* Nb3Au2 (I4/mmm), Ca substituting for Au, 1 in 10: TM density of states within about 0.4 eV of the Fermi level 0.670 states/eV per atom
* HfTiMoCo (F-43m, no. 216), Fe substitutional on Co (Fe_Co), substituted fraction x = 1/8: PBEsol density of states within about 0.4 eV of the Fermi level 0.928 states/eV per atom, spin polarisation near the Fermi level -7.97 %, largest spin moment on one atom 0.805 μB